DFT results

Compound & Space group & Case & Theory & Remark & Result \\
\hline
diamond cubic elemental silicon & Fd-3m & Mn–B complex (Mn$_{i}$–B$_{Si}$), charge 0, spin 2, about Cs symmetry, nucleus: Si with 4 Si at 2.35 to 2.46 Å and 1 Mn at 2.46 Å, 2.46 Å from the atom with the most spin, mean of 2 alike & HSE06 & the isotropic part lacks core polarization & principal ²⁹Si hyperfine value (smallest in size) 2.71 MHz; principal ²⁹Si hyperfine value (middle in size) 5.09 MHz; principal ²⁹Si hyperfine value (largest in size) 8.07 MHz \\
zirconium mononitride (ZrN) & Fm-3m & free-standing (100) slab, 0.69 nm thick,, 3-atomic-layer film with current flowing along [001] at 300 K & r2SCAN & not checked against measurements & ballistic conductance per width (Fermi level shifted by -0.2 eV) 7.04 G₀/nm; ballistic conductance per width (Fermi level shifted by -0.1 eV) 7.67 G₀/nm; ballistic conductance per width (Fermi level shifted by +0.1 eV) 8.10 G₀/nm; ballistic conductance per width (Fermi level shifted by +0.2 eV) 8.00 G₀/nm \\
complex of one oxygen vacancy and 2 hydrogen atoms near the a-HfO$_2$/a-InGaZn$_4$O$_7$ interface & - & a-InGaZn$_4$O$_7$ side of interface 1, d = 1.8 Å & HSE06 & one site in one model; one charge is only metastable; the glass itself may hold the carrier; its depth differs with its charge; this method missed its lab check & transition level above valence band of amorphous InGaZn4O7 (+2/0) 3.14 eV \\
interstitial O at the asymmetric 77° grain boundary (9 -5 -4 -3)/(-3 8 -5 -7) in hcp Ru & - & site ranked 2 of 116 from the most stable by a learned potential, 1.09 solute atoms per nm² & r2SCAN + Landauer transport & this method missed its lab check on pure metals' clean boundaries & specific resistance added to the clean boundary's 0.053 fΩ m²; specific resistance 0.757 fΩ m²; mean electron reflection probability (incident from the (9 -5 -4 -3) grain) 52.9 %; mean electron reflection probability (incident from the (-3 8 -5 -7) grain) 56.4 %; Landauer conductance per area 0.7222 ×10¹⁵ S/m² \\
amorphous WO$_3$ with 4.1 OH/nm² (model of the native oxide on W) & - & reaction [C4H10O3P]* + Ru(tmm)(CO)3 → [C4H10O3P]Ru(tmm)(CO)2* + CO (Ru(tmm)(CO)3 = tricarbonyl(trimethylenemethane)ruthenium) at a full inhibitor layer of butylphosphonic acid (bound by BuPO3H2 + OH* → PC4H10O3* + H2O; 1.4 per nm²), less one molecule per cell,, slab cell with a surface area of 1.46 nm² & HSE06-D3(BJ)//r2SCAN+rVV10 & not checked against measurements; an unconfirmed saddle; one patch of a glass that a learned potential made & transition-state energy (relative to the separated reactants) 1.49 eV; activation barrier (from the adsorbed state) 2.35 eV \\
Li substituting for Zn at the 180° domain wall on (10-10) in wurtzite ZnO & - & IDB*-type inversion domain wall (zigzag), defect in the -1 charge state, areal defect density 1/101 Å⁻², flat-wall migration & HSE06 on r2SCAN+rVV10 geometries & not checked against measurements; uncorrected for its images' field, which can attract the wall & barrier for the wall to step through the defect (easier direction) 1.359 eV; barrier for the wall to step through the defect (harder direction) 1.488 eV; highest overall climb for the wall to pass the defect (easier direction) 1.547 eV; highest overall climb for the wall to pass the defect (harder direction) 1.555 eV \\
amorphous HfO2 with 6.7 OH per nm² & - & HfI4 adsorbed on a full inhibitor layer of acetylacetone (enol) (bound by Hacac + OH* → C5H7O2* + H2O; 3.3 per nm²), 1.19 nm² cell, gas at 10 Pa & transition-state theory on r2SCAN+rVV10 & not checked against measurements; one patch of a glass that a learned potential made; the adsorbed precursor has a lower state, perhaps behind a barrier; with estimated vibrations & log10 of the equilibrium fractional coverage by the intact molecule, ignoring reactions (250 °C) -9.5 \\
amorphous Ga2O3 & - & H atom (of a hydroxyl; nearest O at 0.980 and 1.76 Å; its O has Ga at 1.89 Å (which has 5 O), Ga at 1.96 Å (5 O)) at interstitial H (charge -1; as a hydroxyl; nearest metals Ga at 2.4 Å, Ga at 2.4 Å, Ga at 2.5 Å, Ga at 2.8 Å and Ga at 3.2 Å) & r2SCAN & such values missed their lab check, which had only other elements; a learned potential made the glass; metals trap two of the electrons, and in HSE06 such forms are almost never as stable as charge +1; includes a lasting rearrangement of the glass & quadrupole coupling C_Q of ²H 0.239 MHz; field-gradient asymmetry η 0.09 \\
aqueous cleavage of the Si-Si bond of SiH-Si under the dimer of a nine-atom cage cut from Si(100) and capped with H (a cluster model of silicon) by HF & - & 3 additional explicit waters, etchant concentration 1 mol/L, direct mechanism with no adduct formation, alternative to the lowest-energy path located & ωB97M-V/SMD//B3LYP-D4 & this method missed its lab check & Gibbs energy barrier at 25 °C (largest rise from the reactants or any minimum reached first) 118.9 kJ/mol \\
first transition state in the aqueous cleavage of the Si-H bond of Si(OH)-H on an edge of a ten-atom cage cut from silicon and capped with H, as on a (100) face (a cluster model of silicon) by water & - & 3 further explicit waters, in pure water, associative path; at this point: Si-O forms and 2 H transfers & B3LYP-D4/C-PCM & - & Si-H distance (bond to the leaving group) 1.499 Å; magnitude of the imaginary frequency 590 cm-1; Si-O distance (forming bond) 1.818 Å; angle between the forming bond and the bond to the leaving group 90 degrees \\
gaseous ZnCl2(OMe2) & - & name: dichloro(dimethyl ether)zinc & binary-encounter-Bethe (BEB) theory on Hartree-Fock orbitals with an ωB97M-V threshold & not checked against measurements & electron-impact ionization rate coefficient (Maxwellian electrons, kT = 2 eV) 2.8e-16 m³/s; electron-impact ionization rate coefficient (Maxwellian electrons, kT = 3 eV) 2.6e-15 m³/s; electron-impact ionization rate coefficient (Maxwellian electrons, kT = 5 eV) 1.9e-14 m³/s; electron-impact ionization rate coefficient (Maxwellian electrons, kT = 10 eV) 1e-13 m³/s \\
amorphous In-Ga-Zn oxide (In:Ga:Zn = 2:1:2) & - & O atom (neighbours In at 2.14 Å (which has 5 O), In at 2.15 Å (6 O), In at 2.18 Å (6 O), Ga at 2.28 Å (5 O)), defect-free, quenched sample 4, 1 eV broadening, energy scale calibrated to ZnO's measured peak & LAK with a full core hole on r2SCAN geometries & not checked against measurements; a learned potential made the glass & peak cross-section of the O K-edge absorption (1st of 4 peaks) 1.01 Mb; peak cross-section of the O K-edge absorption (2nd of 4 peaks) 0.79 Mb; peak cross-section of the O K-edge absorption (3rd of 4 peaks) 0.60 Mb; peak cross-section of the O K-edge absorption (4th of 4 peaks) 0.32 Mb \\
vacuum-separated Hf$_{0.5}$Zr$_{0.5}$O$_2$ (001) slab containing 6 cation planes and constructed from the non-centrosymmetric orthorhombic structure (space group Pca2_1) & - & polar axis c, Hf and Zr in alternate planes, with 1 × (O replaced by N on the positive face and O replaced by F on the negative face) per 26 Å² cell & r2SCAN+rVV10 & the same calculation in HSE06 missed its lab check; the k-mesh can miss a band edge & ionisation energy (from the bulk band edge, polarization's positive face) 8.10 eV; ionisation energy (from the bulk band edge, polarization's negative face) 7.64 eV \\
tetragonal (P42/nmc) ZrO2 with Sc on 3.12% of the cation sites and F on 1.56% of the anion sites & - & stress-free, one quasi-random Zr31ScO63F cell & PBEsol & the same calculation in r2SCAN+rVV10 missed its lab check & mean static permittivity (at fixed strain) 53.4; lowest principal static permittivity (at fixed strain) 19.7; middle principal static permittivity (at fixed strain) 67.3; highest principal static permittivity (at fixed strain) 73.2 \\
intermediate in the aqueous cleavage of the Si-C bond of Si(OH)3-CH=CH2 (a cluster model of a low-k film, as made or after a plasma) by OH⁻ & - & 3 further explicit waters, etchant at 1 mol/L, associative path; at this point: adduct & ωB97M-V/SMD//B3LYP-D4 & - & Si-C Wiberg bond order (bond to the leaving group) 0.73; intrinsic atomic orbital charge on the central Si 1.75 e; intrinsic atomic orbital charge on the leaving C -0.59 e \\
h-boron nitride & P6$_3$/mmc & H–N complex (H$_{i}$–N$_{B}$), exp. lattice, q = +1, C3v & r2SCAN & - & distance H···N (to the nearest acceptor that the defect's H faces) 1.858 Å; bond length N-H (at the defect) 1.050 Å; net spin moment 0 μB \\